Relaxed structures from a DFT study of interstitial F at the As core of the 90° Shockley partial in GaAs (F-43m)

They can include metastable forms and reference structures, such as a clean host or a free molecule. Learned potentials proposed many of the starting structures, and made any amorphous part.

The defect in the dipole's cell (As288FGa288, charge +1), relaxed in r2SCAN:
577
Lattice="19.6274 -19.6999 0.0151 21.968 19.6999 -0.0305 0 0 16.0337" pbc="T T T"
As 22.621 -13.537 0.006
Ga 17.997 -12.711 0.009
As 10.978 -10.24 0.011
As 17.968 -10.25 0.006
As 24.878 -10.235 0.001
Ga 20.287 -9.433 0.005
As 20.324 -6.974 0.006
As 27.203 -6.989 0.003
Ga 22.642 -6.151 0.004
Ga 29.506 -6.194 0.023
Ga 8.6 -6.125 0.012
Ga 15.703 -6.143 0
As 8.51 -3.662 0.015
As 15.826 -3.684 -0.002
As 22.764 -3.692 0.003
As 29.562 -3.742 0.022
Ga 3.817 -2.873 0.008
Ga 18.187 -2.871 0.003
Ga 25.086 -2.861 0
As 18.523 -0.425 0.002
Ga 1.112 0.419 0.011
As 35.44 2.834 0.005
As 21.143 2.872 -0.004
As 14.354 3.001 -0.004
Ga 23.479 3.707 -0.007
Ga 37.755 3.704 -0.009
Ga 16.645 3.755 -0.002
As 30.594 6.128 0.011
As 16.712 6.188 0.008
As 23.586 6.162 -0.004
Ga 19.009 6.992 -0.002
Ga 25.918 6.972 -0.001
Ga 32.933 6.974 -0.018
As 12.135 9.414 -0.008
As 19.028 9.437 0.003
As 25.951 9.435 -0.004
Ga 14.431 10.214 0.032
Ga 21.326 10.264 -0.008
Ga 28.276 10.258 0.005
As 21.287 12.718 -0.011
As 28.251 12.726 -0.01
Ga 16.697 13.455 -0.013
Ga 23.589 13.54 -0.016
As 23.483 15.997 -0.026
Ga 18.856 16.801 -0.018
As 3.468 -0.418 0.059
Ga 7.898 0.425 0.067
Ga 30.559 3.648 0.056
As 14.404 12.652 0.078
Ga 31.87 -2.999 0.227
Ga 13.898 0.619 0.248
As 32.457 -0.621 0.727
Ga 11.627 0.618 1.329
As 34.776 -0.682 1.631
Ga 12.177 -6.061 1.945
As 12.237 -3.573 1.861
Ga 24.326 0.423 1.93
As 10.967 2.936 1.903
As 16.985 -16.844 2.005
Ga 19.277 -15.993 2.011
As 19.165 -13.538 2.01
As 26.043 -13.502 1.99
Ga 14.472 -12.739 2.011
Ga 21.467 -12.714 2.007
As 14.469 -10.256 2.006
As 21.437 -10.259 2.006
As 28.307 -10.256 1.993
Ga 30.617 -9.502 2.006
Ga 9.816 -9.392 2.025
Ga 16.801 -9.432 2.012
Ga 23.738 -9.431 2.008
As 30.606 -7.078 2.013
As 16.841 -6.963 2.018
As 23.77 -6.98 2.007
As 9.829 -6.899 2.013
Ga 19.178 -6.153 2.012
Ga 26.076 -6.169 2.004
As 5.027 -3.675 2.022
As 19.303 -3.692 2.017
As 26.174 -3.715 2.001
Ga 35.12 -3.083 2.019
Ga 21.642 -2.86 2.002
Ga 28.475 -2.899 2.018
Ga 14.675 -2.821 1.982
As 28.905 -0.467 1.958
As 21.967 -0.412 1.982
Ga 17.487 0.428 2.024
Ga 39.255 0.387 2.042
As 4.236 2.874 1.997
As 17.716 2.878 2.004
As 24.639 2.87 1.985
Ga 34.118 3.624 2
Ga 20.026 3.703 2.002
Ga 27.018 3.665 1.998
Ga 6.487 3.762 1.961
Ga 13.214 3.825 1.977
As 27.091 6.136 1.998
As 34.097 6.113 1.975
As 13.27 6.241 2.006
As 20.132 6.156 2.003
Ga 29.439 6.943 2.036
Ga 8.701 7.016 1.951
Ga 15.578 6.989 2.013
Ga 22.442 6.987 2.001
As 15.583 9.423 2.029
As 22.476 9.444 2
As 29.463 9.432 2.01
Ga 17.877 10.242 2.009
Ga 24.792 10.267 1.998
As 17.838 12.686 2.008
As 24.765 12.729 1.992
Ga 20.123 13.528 1.994
Ga 27.081 13.562 1.997
As 20.013 15.976 1.985
Ga 22.292 16.812 1.975
As 21.974 19.266 1.974
Ga 32.888 -6.283 2.126
Ga 7.346 -2.808 2.058
As 15.182 -0.402 2.064
Ga 4.638 0.429 2.055
As 31.68 2.85 2.089
As 7.029 -0.352 2.197
As 32.841 -3.852 2.263
Ga 31.233 0.463 2.583
As 11.758 -0.367 3.666
F 33.122 0.829 3.695
Ga 35.064 0.523 3.779
Ga 11.172 -2.766 3.917
As 37.96 -0.427 3.922
Ga 27.667 0.385 3.867
Ga 9.858 3.812 3.934
As 9.846 6.239 3.949
As 20.436 -16.831 4.013
Ga 22.72 -15.991 4.014
As 15.671 -13.553 4.009
As 22.613 -13.543 4.012
Ga 17.989 -12.722 4.01
Ga 24.902 -12.719 4.008
As 10.98 -10.255 4.022
As 17.969 -10.261 4.011
As 24.862 -10.276 4.009
Ga 27.157 -9.478 4.001
Ga 13.304 -9.391 4.003
Ga 20.286 -9.442 4.01
As 20.326 -6.984 4.01
As 27.155 -7.048 4.009
As 13.325 -6.899 3.983
Ga 29.464 -6.333 4.016
Ga 22.639 -6.155 4.008
Ga 15.681 -6.114 4.019
Ga 8.672 -6.017 4.024
As 29.444 -3.923 4.005
As 36.282 -3.769 4.035
As 22.757 -3.7 4.004
As 15.776 -3.644 4.03
As 8.696 -3.505 4.027
Ga 3.79 -2.886 4.015
Ga 18.159 -2.852 4.017
Ga 25.073 -2.876 3.996
As 3.457 -0.429 4.013
As 25.353 -0.425 3.963
Ga 1.127 0.414 3.991
Ga 20.867 0.423 4.015
As 28.156 2.817 4.021
As 14.292 2.884 3.965
As 21.154 2.872 4.002
As 35.405 2.926 3.969
As 7.574 2.993 3.987
Ga 16.59 3.696 4.004
Ga 23.492 3.701 3.993
Ga 37.765 3.68 3.967
As 16.685 6.147 4.015
As 23.599 6.163 3.999
Ga 12.139 7.024 4.008
Ga 18.988 6.965 4.006
Ga 25.932 6.983 4
Ga 32.938 6.952 4.001
As 12.131 9.448 4.013
As 19.016 9.415 4.008
As 25.972 9.454 3.999
Ga 14.442 10.203 4.041
Ga 21.315 10.252 4.004
Ga 28.302 10.296 4.006
As 21.277 12.706 3.999
As 28.307 12.782 3.996
Ga 16.697 13.489 4.021
Ga 23.578 13.53 3.994
As 23.462 15.984 3.984
Ga 18.892 16.889 3.978
As 18.509 -0.407 4.066
Ga 14.061 0.42 4.058
Ga 30.576 3.616 4.128
As 30.595 6.105 4.071
As 14.427 12.63 4.082
Ga 31.641 -3.026 4.28
Ga 8.054 0.609 4.26
As 31.054 -0.646 4.869
Ga 10.322 0.612 5.35
As 28.769 -0.655 5.788
Ga 39.233 0.377 5.854
As 10.945 2.931 5.915
As 16.959 -16.851 6.007
Ga 19.259 -16.004 6.013
As 19.154 -13.547 6.016
As 26.042 -13.501 6.024
Ga 14.504 -12.707 6.012
Ga 21.458 -12.726 6.017
As 21.426 -10.271 6.018
As 28.309 -10.257 6.006
As 14.484 -10.236 6.003
Ga 30.611 -9.479 6.034
Ga 9.817 -9.397 6.027
Ga 16.813 -9.426 6.012
Ga 23.726 -9.449 6.012
As 30.605 -7.053 6.042
As 16.853 -6.964 6.009
As 23.746 -7.002 6.015
As 9.829 -6.904 6.026
Ga 19.186 -6.153 6.012
Ga 26.05 -6.216 6.015
Ga 12.174 -6.061 6.007
As 26.102 -3.775 6.016
As 5.005 -3.701 6.012
As 19.312 -3.696 6.01
As 12.228 -3.569 6.003
Ga 28.398 -3.058 5.998
Ga 35.092 -2.954 6.006
Ga 21.65 -2.865 6.01
Ga 7.316 -2.83 6.012
As 34.786 -0.501 5.951
As 21.979 -0.418 6.012
Ga 4.484 0.433 6.037
Ga 24.308 0.434 5.989
As 4.232 2.885 6.005
As 17.699 2.869 6.012
As 24.622 2.879 6.005
Ga 13.236 3.729 5.975
Ga 20.021 3.691 6.004
Ga 26.984 3.688 5.995
Ga 34.218 3.702 6.014
Ga 6.497 3.763 6.018
As 20.127 6.149 6.009
As 13.259 6.172 5.996
As 27.08 6.153 6.01
As 34.146 6.164 6.009
Ga 8.706 7.009 5.969
Ga 15.559 6.968 6.02
Ga 22.441 6.976 6.003
Ga 29.422 6.973 6.046
As 15.577 9.406 6.041
As 22.474 9.434 6.006
As 29.457 9.451 6.02
Ga 17.875 10.223 6.013
Ga 24.79 10.254 6.003
As 17.846 12.665 6.011
As 24.757 12.715 5.997
Ga 20.123 13.533 6.001
Ga 27.072 13.541 5.994
As 20.014 15.984 5.983
Ga 22.294 16.822 5.989
As 21.983 19.278 5.961
Ga 32.901 -6.286 6.097
Ga 14.639 -2.792 6.057
As 6.781 -0.411 6.096
Ga 17.333 0.427 6.068
As 31.907 2.806 6.145
As 32.873 -3.856 6.183
As 14.934 -0.34 6.195
Ga 32.547 0.41 6.476
As 10.19 -0.396 7.671
Ga 10.828 -2.793 7.918
As 25.488 -0.424 7.945
As 38.252 -0.434 7.947
Ga 27.881 0.409 7.907
Ga 35.954 0.397 7.868
Ga 9.872 3.781 7.933
As 20.432 -16.826 8.018
Ga 22.719 -15.991 8.024
As 15.678 -13.536 8.02
As 22.62 -13.537 8.021
Ga 17.996 -12.713 8.022
Ga 24.901 -12.676 8.017
As 10.979 -10.25 8.036
As 17.967 -10.251 8.022
As 24.878 -10.236 8.018
Ga 13.313 -9.421 8.012
Ga 20.285 -9.435 8.021
Ga 27.182 -9.435 8.01
As 20.321 -6.976 8.023
As 27.203 -6.99 8.02
As 13.354 -6.944 7.991
Ga 22.638 -6.154 8.021
Ga 29.509 -6.199 8.041
Ga 8.6 -6.125 8.03
Ga 15.702 -6.145 8.017
As 36.235 -3.798 8.003
As 8.51 -3.662 8.033
As 15.826 -3.685 8.015
As 22.756 -3.694 8.021
As 29.567 -3.744 8.035
Ga 3.817 -2.872 8.027
Ga 18.187 -2.871 8.02
Ga 25.076 -2.866 8.016
As 18.525 -0.425 8.018
Ga 1.114 0.418 8.017
Ga 20.854 0.424 8
As 28.186 2.849 7.98
As 35.442 2.829 7.998
As 7.625 2.891 8
As 21.144 2.871 8.011
As 14.355 3.002 8.012
Ga 23.48 3.706 8.007
Ga 37.756 3.703 7.987
Ga 16.645 3.755 8.014
As 30.6 6.102 8.042
As 9.84 6.21 7.968
As 16.712 6.188 8.024
As 23.586 6.161 8.012
Ga 12.14 6.986 7.998
Ga 19.009 6.992 8.015
Ga 25.918 6.971 8.014
Ga 32.934 6.96 8.012
As 12.135 9.414 8.009
As 19.028 9.437 8.02
As 25.951 9.434 8.012
Ga 14.434 10.21 8.046
Ga 21.326 10.264 8.01
Ga 28.276 10.258 8.024
As 21.286 12.718 8.006
As 28.25 12.725 8.008
Ga 16.695 13.464 8.007
Ga 23.589 13.54 8.003
As 23.482 15.997 7.992
Ga 18.857 16.801 7.988
As 3.47 -0.418 8.077
Ga 7.898 0.424 8.084
Ga 30.595 3.612 8.085
As 14.408 12.646 8.089
Ga 31.881 -3.007 8.243
Ga 13.899 0.619 8.265
As 32.436 -0.62 8.774
Ga 11.628 0.619 9.344
As 34.744 -0.618 9.747
As 12.237 -3.574 9.877
As 10.967 2.936 9.919
As 16.982 -16.819 10.017
Ga 19.284 -15.985 10.024
As 19.168 -13.533 10.024
As 26.043 -13.502 10.007
Ga 14.469 -12.751 10.026
Ga 21.47 -12.712 10.023
As 14.465 -10.265 10.023
As 21.438 -10.258 10.023
As 28.308 -10.256 10.01
Ga 30.618 -9.504 10.023
Ga 9.816 -9.395 10.043
Ga 16.799 -9.437 10.029
Ga 23.739 -9.432 10.024
As 30.609 -7.079 10.03
As 16.839 -6.967 10.035
As 23.768 -6.981 10.024
As 9.829 -6.901 10.03
Ga 19.175 -6.156 10.029
Ga 26.074 -6.174 10.02
Ga 12.177 -6.062 9.962
As 5.028 -3.673 10.039
As 19.301 -3.694 10.036
As 26.166 -3.719 10.018
Ga 35.113 -3.038 10.024
Ga 21.639 -2.861 10.022
Ga 28.473 -2.933 10.034
Ga 14.675 -2.822 9.999
As 28.789 -0.477 9.971
As 21.963 -0.413 10.002
Ga 17.489 0.427 10.041
Ga 24.319 0.425 9.952
Ga 39.284 0.428 9.974
As 4.237 2.875 10.013
As 17.716 2.877 10.02
As 24.637 2.871 10.003
Ga 34.156 3.566 10.011
Ga 20.026 3.702 10.017
Ga 27.015 3.665 10.009
Ga 6.488 3.763 9.978
Ga 13.214 3.825 9.993
As 27.089 6.135 10.014
As 34.099 6.071 10.003
As 13.271 6.241 10.023
As 20.131 6.154 10.019
Ga 8.701 7.016 9.968
Ga 15.579 6.988 10.03
Ga 22.441 6.986 10.017
As 15.583 9.422 10.046
As 22.476 9.443 10.016
As 29.463 9.429 10.027
Ga 17.876 10.241 10.026
Ga 24.791 10.266 10.015
As 17.837 12.687 10.024
As 24.765 12.728 10.009
Ga 20.123 13.525 10.011
Ga 27.081 13.563 10.013
As 20.01 15.978 9.997
Ga 22.292 16.812 9.993
As 21.981 19.271 9.991
Ga 32.896 -6.299 10.137
Ga 7.347 -2.807 10.075
As 15.184 -0.403 10.081
Ga 4.641 0.431 10.071
As 31.706 2.77 10.147
Ga 29.438 6.939 10.051
As 7.03 -0.351 10.214
As 32.859 -3.871 10.266
Ga 31.035 0.392 10.49
As 11.758 -0.366 11.681
Ga 11.173 -2.765 11.933
As 38.094 -0.428 11.926
Ga 27.647 0.401 11.927
Ga 35.701 0.411 11.874
As 20.438 -16.823 12.029
Ga 22.724 -15.987 12.031
As 15.675 -13.545 12.027
As 22.615 -13.54 12.028
Ga 17.996 -12.719 12.027
Ga 24.905 -12.716 12.025
As 10.981 -10.264 12.038
As 17.97 -10.26 12.028
As 24.865 -10.273 12.026
Ga 27.16 -9.474 12.018
Ga 13.304 -9.395 12.019
Ga 20.288 -9.441 12.027
As 20.327 -6.983 12.028
As 27.16 -7.043 12.026
As 13.324 -6.903 12
Ga 29.47 -6.331 12.033
Ga 22.64 -6.154 12.026
Ga 15.68 -6.116 12.036
Ga 8.672 -6.014 12.039
As 29.461 -3.918 12.024
As 36.244 -3.768 12.05
As 22.759 -3.699 12.023
As 15.775 -3.646 12.047
As 8.696 -3.503 12.043
Ga 3.791 -2.885 12.031
Ga 18.157 -2.853 12.035
Ga 25.076 -2.877 12.019
As 3.46 -0.427 12.029
As 25.343 -0.424 11.992
Ga 1.135 0.426 12.005
Ga 20.866 0.423 12.036
As 28.15 2.826 12.039
As 14.292 2.884 11.981
As 21.152 2.872 12.018
As 35.418 2.855 12.001
As 7.575 2.994 12.004
Ga 16.59 3.696 12.021
Ga 23.488 3.702 12.009
Ga 37.756 3.696 11.987
Ga 9.858 3.812 11.951
As 16.685 6.146 12.032
As 9.846 6.238 11.966
As 23.597 6.163 12.015
Ga 32.941 6.939 12.017
Ga 12.139 7.023 12.025
Ga 18.989 6.963 12.022
Ga 25.929 6.983 12.015
As 12.131 9.447 12.031
As 19.017 9.413 12.023
As 25.971 9.454 12.014
Ga 21.315 10.25 12.02
Ga 28.3 10.299 12.019
As 21.278 12.706 12.015
As 28.307 12.784 12.01
Ga 16.694 13.482 12.036
Ga 23.579 13.529 12.01
As 23.462 15.985 12
Ga 18.859 16.819 11.995
As 18.508 -0.407 12.084
Ga 14.061 0.42 12.074
Ga 30.576 3.609 12.144
As 30.595 6.098 12.083
Ga 14.443 10.199 12.059
As 14.426 12.625 12.102
Ga 31.671 -3.041 12.269
Ga 8.054 0.61 12.278
As 31.149 -0.637 12.801
Ga 10.322 0.612 13.366
As 28.847 -0.621 13.793
As 34.784 -0.476 13.919
Ga 39.265 0.419 13.942
As 10.945 2.931 13.932
As 16.96 -16.826 14.029
Ga 19.269 -15.995 14.033
As 19.158 -13.54 14.036
As 26.043 -13.5 14.042
Ga 14.507 -12.706 14.033
Ga 21.464 -12.721 14.035
As 21.43 -10.266 14.035
As 28.31 -10.255 14.023
As 14.485 -10.236 14.021
Ga 9.816 -9.394 14.037
Ga 16.815 -9.426 14.031
Ga 23.731 -9.442 14.029
As 16.853 -6.964 14.027
As 23.755 -6.993 14.032
As 9.829 -6.902 14.039
Ga 19.187 -6.152 14.03
Ga 26.061 -6.201 14.032
Ga 12.174 -6.061 14.023
As 26.127 -3.756 14.033
As 5.006 -3.7 14.027
As 19.313 -3.695 14.027
As 12.228 -3.568 14.02
Ga 28.429 -3.026 14.012
Ga 21.651 -2.865 14.029
Ga 35.085 -2.942 14.037
Ga 7.317 -2.83 14.028
As 21.979 -0.417 14.034
Ga 24.308 0.435 14.02
As 4.233 2.886 14.022
As 17.698 2.869 14.029
As 24.615 2.88 14.021
Ga 13.237 3.729 13.992
Ga 20.02 3.692 14.021
Ga 26.973 3.692 14.014
Ga 34.238 3.687 14.049
Ga 6.498 3.764 14.034
As 20.127 6.148 14.026
As 13.259 6.172 14.013
As 27.077 6.156 14.025
As 34.153 6.153 14.02
Ga 8.707 7.01 13.986
Ga 15.559 6.968 14.038
Ga 22.441 6.976 14.02
As 22.474 9.434 14.022
As 29.455 9.457 14.029
Ga 17.876 10.219 14.028
Ga 24.79 10.253 14.019
As 17.847 12.661 14.024
As 24.757 12.715 14.013
Ga 20.124 13.529 14.018
Ga 27.072 13.541 14.01
As 20.011 15.987 14.005
Ga 22.294 16.821 14.003
As 21.993 19.282 13.973
Ga 30.612 -9.478 14.051
As 30.607 -7.051 14.061
Ga 32.903 -6.283 14.116
Ga 14.639 -2.792 14.073
As 6.782 -0.41 14.113
Ga 4.485 0.434 14.055
Ga 17.331 0.427 14.085
Ga 29.417 6.982 14.052
As 15.577 9.406 14.061
As 32.869 -3.85 14.201
As 14.932 -0.34 14.211
As 31.906 2.827 14.163
Ga 32.554 0.441 14.487
As 10.191 -0.396 15.689
Ga 35.973 0.408 15.846
Ga 10.828 -2.793 15.934
Ga 9.872 3.781 15.95
As 20.433 -16.826 16.038
Ga 22.72 -15.991 16.042
As 15.679 -13.534 16.041
Ga 24.901 -12.676 16.034
Ga 13.314 -9.417 16.028
Ga 27.182 -9.434 16.027
As 13.355 -6.941 16.007
As 36.238 -3.809 16.018
As 25.515 -0.422 15.961
As 38.261 -0.432 15.986
Ga 20.851 0.425 16.019
Ga 27.926 0.402 15.958
As 7.626 2.891 16.017
As 28.175 2.851 15.992
As 9.84 6.21 15.984
Ga 12.14 6.987 16.015
